Computed values

With LAK on r²SCAN geometries, we obtain for an In atom (bonded to 6 O; 3.60 Å from the defect) at an O vacancy holding two H (charge 0; as two H on metals; the missing O was bonded to 3 In and 1 Ga; nearest metals Ga at 1.9 Å, In at 2.3 Å, In at 2.4 Å, In at 2.8 Å and In at 3.6 Å) in amorphous InGaZnO4 of low density (5.53 g/cm³) (remark: such values missed their lab check, which had only other elements; a learned potential made the glass; includes a lasting rearrangement of the glass; the sign means little, as η is near 1) a C_Q(¹¹⁵In) of -213 MHz.